Calculated properties

We ran G0W0@ωB97X-D3(BJ)//ωB97X-D3(BJ) on gaseous GaMe3(py) (name: trimethyl(pyridine)gallium) (remark: not checked against measurements) and found that its EB of occupied level 8 (numbered from the HOMO, degenerate levels grouped) is 13.9 eV, its EB of occupied level 9 (numbered from the HOMO, degenerate levels grouped) is 14.6 eV, its EB of occupied level 10 (numbered from the HOMO, degenerate levels grouped) is 15.3 eV, its EB of occupied level 11 (numbered from the HOMO, degenerate levels grouped) is 15.7 eV, its EB of occupied level 12 (numbered from the HOMO, degenerate levels grouped) is 16.9 eV and its EB of occupied level 13 (numbered from the HOMO, degenerate levels grouped) is 17.0 eV.

When the Cr_Ge defect in rutile GeO2 (charge +1, spin 1/2, about D2h symmetry, nucleus: Cr with 6 O at 1.84 to 1.88 Å, part of the defect and with the most spin) is calculated with HSE06 (remark: transition-metal guests' couplings missed their lab check; the orbital term is left out, and may be large), the smallest-magnitude principal value of the ⁵³Cr hyperfine tensor is -0.24 MHz, the ⁵³Cr A-tensor principal component of second-largest magnitude is 9.95 MHz, the largest-magnitude principal value of the ⁵³Cr hyperfine tensor is 79.5 MHz and the core-polarisation term in a_iso(⁵³Cr) is 75.2 MHz.

When H_i–H_i in cubic Y2O3 (Ia-3) (charge 0, C1 symmetry, local vibrational mode: the highest of 6, mainly a stretch of O-H) is calculated with r2SCAN (remark: the structure may be metastable in r2SCAN; the neighbours' giving way would lower it by roughly 3%), the 1D anharmonic fundamental frequency along this mode is 3199 cm^-1, the anharmonic v = 0 → 2 transition wavenumber is 6168 cm^-1, the ν_anh(0→1) with D replacing H is 2373 cm^-1, the anharmonic H/D frequency ratio is 1.348 and the anharmonic frequency shift relative to the harmonic value is -6.3 %.

When AlH(CH3)2* → AlH(CH3)* + CH3* on the (110) face of NiAl, Al/Ni-terminated, with 7.5 CH3 nm⁻² preadsorbed (supercell area of 0.94 nm²) is calculated with r2SCAN+rVV10//rev-vdW-DF2 (remark: the same calculation in rev-vdW-DF2 missed its lab check on clean surfaces' barriers; the layer rearranges into a lower form than its reference; the barrier may be far too high, as the path may not begin at the reactant's lowest pose; counts from the reactant's rearranged layer; the top may be too high, as its layer is in a higher form than the reactant's), the ETS − E(separately adsorbed products) is 1.22 eV.

When an In atom (bonded to 6 O at 2.06 to 2.47 Å) in amorphous In-Ga mixed oxide with a molar In-to-Ga ratio of 3:1 (non-defective cell, melt-quench realization 7) is calculated with HSE06 on r2SCAN geometries (remark: such values missed their lab check, which had only other elements; a learned potential made the glass), the ¹¹⁵In quadrupolar coupling constant C_Q is 346 MHz.

When Bi on Si's site next to Sb on Si's site in diamond cubic Si (Fd-3m) (net spin 1 μB at charge +1 and 0 μB at charge 0) is calculated with DD-r2SCAN (remark: it has rearranged away from the named sites; the pair isn't bound at some charges; one vibration describes it poorly; from an extrapolated curve; such barriers missed their lab check, and real ones can be far lower), the ΔEb for electron capture, q = +1 (classical, from potential energy curves along the configuration coordinate) is 0.02 eV.

We ran r2SCAN+rVV10 on a shorted BaTiO3-based FeCAP (P4mm phase, (001) orientation) with Pt(001) electrodes (17 cation planes thick, ending in BaO, fcc Pt strained to fit the film, abrupt single-domain model, with Pb in place of all the outermost cations at its top interface, at the bottom electrode) (remark: this method missed its lab check; includes any change in the interface's bonding) and found that its n-type SBH difference between polarization states (away from minus toward the electrode) is -0.49 eV and its effective charge-screening length l_eff is -0.062 angstrom.

We ran DD-RSH-CAM on the Hf_Al defect in InAlP2 (P-4m2) and found that its shortest Hf–P bond length, q = +1 is 2.52 angstrom, its off-center distance of the Hf dopant, charge state +1 is 0.01 angstrom, its shortest Hf–P bond length, q = 0 is 2.53 angstrom, its off-center distance of the Hf dopant, charge state 0 is 0.01 angstrom, its shortest Hf–P bond length, q = -1 is 2.52 angstrom and its off-center distance of the Hf dopant, charge state -1 is 0.02 angstrom.

When Sc at the Σ13 (431)[-111] symmetric tilt grain boundary in bcc Mo (substituting for Mo, 0.99 solute atoms per nm²) is calculated with LAK + Landauer transport (remark: the same calculation in r2SCAN missed its lab check on pure metals' clean boundaries; may not be converged), the increase in resistance-area product over the clean boundary is 0.020 fΩ m², the specific resistance is 0.883 fΩ m², the electron reflection coefficient R (mean) is 50.2 % and the Landauer G/A is 0.5683 ×10¹⁵ S/m².

When Mn interstitial migration in rock-salt MgO (path: the lowest for long-range travel, charge +2) is calculated with HSE06 (remark: not checked against measurements), the activation energy for migration is 0.63 eV.

We ran LDA on Sn-alloyed SrHfO3 perovskite with 6 Sn on the Hf sublattice per 8 formula units (unstressed P-1 structure, one quasi-random configuration, a ≤ b ≤ c in pseudocubic notation) (remark: the same calculation in PBEsol on the r2SCAN+rVV10 structure missed its lab check) and found that its a-axis high-frequency permittivity ε∞ is 4.32, its high-frequency dielectric constant along b is 4.35 and its clamped-ion dielectric constant in the c direction is 4.33.

We ran rev-vdW-DF2 on solid Mn(C5H5)(C3H2F2)(CO)2 (C3H2F2 has SMILES C=C=C(F)F) (molecular crystal, space group P-1, 2 formula units per primitive cell) (remark: this method missed its lab check on differences between like compounds; melting and decomposition are ignored; this method overstates metal-organics' vapor pressures, on average over tenfold; this functional's sublimation energies depend on the pseudopotentials) and found that its base-10 logarithm of the vapor pressure in Pa at 0 °C is -0.9, its base-10 logarithm of the vapor pressure in Pa at 25 °C is 0.5, its base-10 logarithm of the vapor pressure in Pa at 50 °C is 1.7, its base-10 logarithm of the vapor pressure in Pa at 100 °C is 3.6 and its T_sub at a vapor pressure of 1 Torr is 333 K.

When the gas-phase ligand exchange Ir(hfac)(CO)2 + SiH3N(CH3)2 → Ir(N(CH3)2)(CO)2 + SiH3OC(CF3)(CHC(CF3)(O)) (hfac: hexafluoroacetylacetonate) is calculated with transition-state theory with Eckart tunneling on r2SCAN-D4//ωB97X-D3(BJ) (remark: not checked against measurements; a far lower saddle may exist), the log10 of the bimolecular rate constant in cm³/(molecule·s) at 100 °C (high-pressure limit) is -25.2, the log10 of the bimolecular rate constant in cm³/(molecule·s) at 200 °C (high-pressure limit) is -22.8, the log10 of the bimolecular rate constant in cm³/(molecule·s) at 300 °C (high-pressure limit) is -21.9 and the log10 of the bimolecular rate constant in cm³/(molecule·s) at 400 °C (high-pressure limit) is -21.2.

We ran HSE06 on Tc on Zr's site in monoclinic ZrO2 (P21/c) (charge -1, spin 1, about C1 symmetry, nucleus: O with 3 Zr at 2.13 to 2.25 Å and 1 Tc at 2.22 Å, 2.22 Å from the atom with the most spin) and found that its ¹⁷O isotropic hyperfine coupling constant is -5.77 MHz, its ¹⁷O anisotropic hfi parameter (A∥ − a)/2 is -1.92 MHz, its CQ(¹⁷O) is -1.47 MHz, its ηQ is 0.62, its N↑ − N↓ in the atom's Voronoi cell is 0.027 electrons and its atomic s spin population ρs (PAW sphere) is 0.001 electrons.

We ran PBEsol ΔSCF on r2SCAN+rVV10 geometries on a surface Ni atom (bonded to 4 Si, and to I of the adsorbate; 0.2 Å above the adsorbate-free surface's top heavy atom; one of 2 alike) beside reacted HfI4 (split into HfI2 (on Ni and Si), I (on Ni) and I (on Si)) on bare, unpassivated NiSi(010) (space group No. 62, Pnma setting, b shortest) (areal coverage of 0.89 per square nanometer) (remark: its lab check passed, but had no case like this; the thin slab distorts; the surface is metastable, as it has a lower form; other products may be lower) and found that its XPS chemical shift of Ni 2p3/2 from the substrate component is -0.81 eV.

When the reaction Mo(CO)6 → Mo(CO)5* + CO* (dissociative adsorption) on bare Ta(110) (1.23 nm² cell) is calculated with r2SCAN+rVV10 (remark: this method missed its lab check on barriers; a higher saddle may lie on the way; the saddle covers only a later part of the step; the saddle covers only part of the step; the saddle may be that of another motion), the activation energy of the reverse reaction is 0.93 eV.

When an O atom (bonded to 1 In, 2 Ga and 1 Zn; 3.91 Å from the defect) at interstitial H (charge -1; as H on metal; nearest metals Zn at 1.6 Å, Zn at 1.8 Å, Ga at 2.5 Å, Zn at 3.1 Å and Zn at 3.3 Å) in amorphous InGaZnO_x (In/Ga/Zn molar ratio 1/3/6) is calculated with LAK on r2SCAN geometries (remark: such values missed their lab check; a learned potential made the glass; usually not the lowest form at this charge), the ¹⁷O QCC (C_Q) is 3.00 MHz.

When the Ag_i defect in YAG (Y3Al5O12) is calculated with r2SCAN with HSE06 band edges (remark: a lower state may be missing; less sure for a partly filled d or f shell; the host's gap may be too narrow), the transition level ε(2+/+) measured from the VBM is 1.58 eV and the transition level ε(2+/+) measured down from the CBM is 4.67 eV.

We ran r2SCAN on a Ga atom (bonded to 4 O; 3.33 Å from the defect) at an O vacancy (charge +2; the missing O was bonded to 3 Ga; nearest metals Ga at 2.2 Å, Ga at 2.5 Å, Ga at 2.6 Å, Ga at 3.1 Å and Zn at 3.1 Å) in amorphous Ga-Zn oxide (Ga:Zn = 5:1) (remark: such values missed their lab check; a learned potential made the glass) and found that its ⁷¹Ga NMR quadrupolar coupling parameter C_Q is 19.2 MHz and its asymmetry parameter η of the electric field gradient tensor is 0.56.

We ran RPBE on rescaled r2SCAN geometries on O bound to the C vacancy in ZrC (Fm-3m) (remark: not checked against measurements) and found that its log₁₀ cv for 50% O trapping at 100 °C (cv in vacancies per host atom) is -54.6, its log₁₀ cv for 50% O trapping at 400 °C (cv in vacancies per host atom) is -29.7 and its log₁₀ cv for 50% O trapping at 800 °C (cv in vacancies per host atom) is -18.2.

When a surface Hf atom (bonded to 6 O, and to O of the adsorbate; 1.9 Å below the adsorbate-free surface's top heavy atom) beside the adsorbed product of the step O-H* + AlMe2(OiPr) → O-AlMe(OiPr)* + CH4 on (-111)-oriented monoclinic HfO2 with a hydroxylated surface holding 2.3 terminal OH, 2.3 bridged OH and 2.3 H2O per square nanometre (areal coverage of 0.76 per square nanometer) is calculated with PBEsol ΔSCF on r2SCAN+rVV10 geometries (remark: its lab check passed, but had no case like this; its calibration, in a metal, may not carry over; the product may have lower forms; less sure for a transition metal in a compound), the Hf 4f7/2 binding energy (referenced to the vacuum level of the adsorbate-free surface, calibrated to one measured line) is 20.76 eV.

We ran binary-encounter-Bethe (BEB) theory on G0W0 levels//ωB97X-D3(BJ) on gaseous Ph (name: phenyl radical) (remark: not checked against measurements) and found that its incident electron energy at maximum ionization cross section is 72 eV.

We ran r2SCAN+rVV10 with spin–orbit coupling on C on an inner site of N in free-standing monolayer WSi2N4 (remark: a shallow level, mostly set by the cell's size; depends on the cell's size; such values missed their lab check) and found that its transition level ε(0/−) measured from the VBM is 0.44 eV, its transition level ε(0/−) measured down from the CBM is 1.79 eV and its vacuum-aligned ε(0/-1) is -4.78 eV.

When B on Si's site next to C on N's site in beta-Si3N4 (P63/m) (on the N site with 3 Si neighbours at a mean 1.73 Å, net spin 1 μB at charge +1 and 0 μB at charge 0) is calculated with HISS (remark: such values missed their lab check), the reorganisation energy λ for q = +1, starting at the q = 0 equilibrium geometry is 2.18 eV, the dimensionless Huang–Rhys coupling constant S for the defect relaxing in charge state +1 from its charge 0 geometry is 39, the effective phonon energy at charge +1, +1/0 configuration coordinate is 53 meV, the reorganisation energy λ for q = 0, starting at the q = +1 equilibrium geometry is 1.59 eV, the dimensionless Huang–Rhys coupling constant S for the defect relaxing in charge state 0 from its charge +1 geometry is 21 and the effective phonon energy at charge 0, +1/0 configuration coordinate is 71 meV.

We ran collision-limit rate theory on ωB97M-V//ωB97X-D3(BJ) on the gas-phase protolysis Co(acac)2 + (CH3)3CNH2 → Co((CH3)3CNH)(acac) + Hacac (Hacac: acetylacetone (enol), acac: acetylacetonate) (remark: this method missed its lab check on rates; no saddle was found, and the real rate may be far lower) and found that its upper bound on log10 k_HPL at 100 °C (k in cm³/molecule/s) is -29.3, its upper bound on log10 k_HPL at 200 °C (k in cm³/molecule/s) is -24.9, its upper bound on log10 k_HPL at 300 °C (k in cm³/molecule/s) is -21.9 and its upper bound on log10 k_HPL at 400 °C (k in cm³/molecule/s) is -19.9.

We ran PBE0-D3(BJ)/SMD//B3LYP-D4 on Hf-O bond breaking in the cluster Hf(OH)3-OZr(OH)3, modelling doped or mixed HfO2, by HF together with H3O⁺ in aqueous solution (3 further explicit waters, etchant at 1 mol/L, its parts already together, a second alternative to the lowest path found, a path on which the metal first binds the new group) (remark: this method missed its lab check; the metal has fewer neighbors than in many solids, so may react far more easily than its film; the metal may hold too few waters; ωB97M-V's barriers on metals are below measured ones; forms with a further bridge, which can be much lower, were left out) and found that its ΔG‡ at 25 °C (maximum rise in G from the reactants or any prior minimum) is 54.2 kJ/mol.

We ran LDA on Y/V co-doped orthorhombic Pbcn HfO2 with 6.25% Y and 6.25% V on the cation sites (stress-free, Hf28Y2V2O64 SQS supercell, one configuration) (remark: not checked against measurements) and found that its pseudocubic short-axis length is 4.905 angstrom, its intermediate pseudocubic lattice parameter is 5.111 angstrom and its largest pseudocubic lattice parameter is 5.592 angstrom.

When Sc on Al's site next to a vacancy of Al in wurtzite AlN (P63mc) (charge -3, atom: N with 3 Al at 1.78 to 2.32 Å and 1 Sc at 1.94 Å, 1.9 Å from the defect) is calculated with r2SCAN, the net Bader charge on N in the ground state is -2.15 e and the change in N Bader charge relative to the perfect crystal is 0.25 e.

We ran PBEsol on HSE06 geometries on a substitutional vanadium dopant in diamond-cubic Ge (Fd-3m) (at the measured lattice, charge -1, spin 1, about Td symmetry, nucleus: Ge with 4 Ge at 2.44 to 2.45 Å, 4.02 Å from the atom with the most spin, mean of 12 alike) (remark: the isotropic part lacks core polarization) and found that its ⁷³Ge Fermi contact hyperfine interaction is -5.99 MHz and its anisotropic ⁷³Ge hyperfine coupling constant b (A∥ = a + 2b) is -0.02 MHz.

When the reaction AlCpCl2* → AlCl2* + (Cp)* on Al-terminated D023-ZrAl3(110) is calculated with harmonic transition-state theory on optB88-vdW//rev-vdW-DF2 (remark: the same calculation in rev-vdW-DF2 missed its lab check on barriers), the log10 of the forward rate coefficient in s⁻¹ at 200 °C is 9.5, the log10 of the forward rate coefficient in s⁻¹ at 300 °C is 10.1, the log10 of the forward rate coefficient in s⁻¹ at 400 °C is 10.5, the log10 of the reverse rate constant in s⁻¹ at 300 °C, per site at unit coverages is 10.4 and the base-10 logarithm of the reactive sticking coefficient at 300 °C is 0.0.

We ran r2SCAN+rVV10//rev-vdW-DF2 on CH3OH* dissociation into CH3O* + H* on the Ir(111) surface at an acac coverage of 1.9 nm⁻² (1.61 nm² cell, acac: acetylacetonate) (remark: the same calculation in rev-vdW-DF2 missed its lab check on clean surfaces' barriers; the barrier may be too high, as the path starts above the reactants' lowest state) and found that its transition-state energy relative to the adsorbed reactant is 0.87 eV and its ETS − E(separately adsorbed products) is 0.74 eV.

We ran PBE0-D3(BJ)/SMD//B3LYP-D4 on the Si-C bond-breaking step in wet etching of low-k SiCOH (modeled by the Si(OH)3-CH3 cluster) by aqueous OH⁻ (no added explicit waters, c(etchant) = 1 mol dm⁻³, via an associative pathway) (remark: this method missed its lab check; the change with temperature is unreliable; B3LYP-D4 and ωB97M-V disagree, so the saddle may be misplaced; with so few waters the barrier may be far off) and found that its per-bond log10 TST rate (rate in s⁻¹) for 1 M etchant at T = 80 °C is -4.3.